DFT results

Crystal & Space group & Case & Functional & Remark & Result \\
\hline
Ta4Cr7Mo & P2/m & far configuration & SCAN+rVV10 & doubtful: it includes the strain energy of another functional's geometry & binding energy Eb of the defect pair (negative for attraction) 0.006 eV \\
Ta2Nb2Se3S3 & Pm & - & r2SCAN meta-GGA & - & theoretical density 7.556 g/cm³; nearest-neighbor distance averaged over all atoms 2.491 Å; lattice constant a 6.431 Å; b lattice parameter 3.395 Å; unit-cell edge length c 9.150 Å; conventional unit-cell parameter β 104.3 deg \\
CaSO4 & P6422 & Se substituting for S, 1 in 6 & HSE06 hybrid DFT & - & calculated maximum gap around the Fermi energy 6.717 eV; calculated energy separation between the highest filled and lowest empty states 6.717 eV \\
Sc2PBi & R-3m & neutral hydrogen interstitial, calculated in a cell of 28 atoms & r2SCAN meta-GGA & - & density of states within about 0.4 eV of the Fermi energy 0.316 states/eV per atom \\
cobalt pyroarsenate & P1 & neutral arsenic vacancy (site 1 of 2), calculated in a cell of 33 atoms & DFT (PBEsol) & not the ground state & cell spin magnetic moment 19 Bohr magnetons; maximum site-projected spin moment 2.759 Bohr magnetons \\
(100) Ag5Se2S surface & Imm2 & t_film = 10.9 Å & v2-sregTM & - & calculated E_gap 0.0 eV \\
(100) Ti4N3 surface & I4/mmm & t_film = 10.4 Å & r2SCAN+D3(BJ) & - & density of states within about 0.2 eV of the Fermi energy 0.569 states/eV per atom \\
Y6AlTe2 & P-62m & - & r2SCAN meta-GGA & - & lattice constant a 8.298 Å; unit-cell edge length c 4.266 Å \\